Computed values

H interstitial in 2:1:1 (In:Ga:Zn) amorphous In-Ga-Zn oxide
functional: HISS
remark: a learned potential made the glass; not checked against measurements
standard deviation over samples of the transition level (+1/-1, between each charge's most stable site, counting only the hydride at -1): 0.13 eV